Calculated properties

At the DFT (r2SCAN) level, NaNbF6 (R-3) shows an E_ST(h⁺) of 2.23 eV and an ε_STH − ε_VBM of 4.97 eV. At the DFT (r2SCAN) level, CsIn(SeO3)2 (R-3m) shows an E_ST(h⁺) of 1.05 eV and an ε_STH − ε_VBM of 2.41 eV.